DFT results

Q: What does transition-state theory on ωB97M-V//r2SCAN+rVV10 give for the reaction S-H* + InMe3 → S-InMe2* + CH4 (first ligand exchange) on Ge(100)-(2×1):SH,H with one SH and one H per dimer and the SH groups aligned along one side of the row (surface cell area 1.28 nm²) (remark: r2SCAN+rVV10 missed its lab check on barriers)?
A: The log10 of the gas-surface reaction rate in s⁻¹ per free site at a reactant gas pressure of 1 Torr and 100 °C is -2.0, the log10 of the gas-surface reaction rate in s⁻¹ per free site at a reactant gas pressure of 1 Torr and 200 °C is -1.7, the log10 of the gas-surface reaction rate in s⁻¹ per free site at a reactant gas pressure of 1 Torr and 300 °C is -1.5, the log10 of the gas-surface reaction rate in s⁻¹ per free site at a reactant gas pressure of 1 Torr and 400 °C is -1.3, the base-10 logarithm of the rate constant (s⁻¹) at 100 °C, with the adsorbed state as the initial state is 1.8 and the base-10 logarithm of the rate constant (s⁻¹) at 200 °C, with the adsorbed state as the initial state is 4.1.